[r2SCAN+rVV10] Sr2AlO3I [P4/nmm, No. 129]: ΔHf = -3.0 eV atom⁻¹
[r2SCAN+rVV10] RbPt2IrSe6 [C2/m, No. 12]: ΔHf = -0.6 eV atom⁻¹
[HSEsol] orthorhombic CaHfO3 [Pnma]: ΔHf = -3.6 eV atom⁻¹ [experimental value: formation enthalpy -425.1 kcal/mol (298 K)]
[DFT (r2SCAN)] Lu2PtGe6 [Cmce, No. 64]: ΔHf = -0.6 eV atom⁻¹
[DFT (r2SCAN)] bismuth(III) oxide (Bi2O3) [P-1, No. 2], no spin: ΔHf = -1.3 eV atom⁻¹ [experimental value: Bi2O3 (P21/c): formation enthalpy -573.9 kJ/mol, or -1.19 eV/atom]
[hybrid DFT (HSE06)] zinc metatitanate (ZnTiO3) [Fddd, No. 70]: ΔHf = -2.5 eV atom⁻¹ [experimental value: ZnTiO3 (R-3): formation enthalpy -309.1 kcal/mol (298 K)]
[r2SCAN+rVV10] Cs2SnTeSe2 [C2/m, No. 12]: ΔHf = -1.0 eV atom⁻¹
[r2SCAN+rVV10] CsMgHfF7 [Cmcm]: ΔHf = -3.9 eV atom⁻¹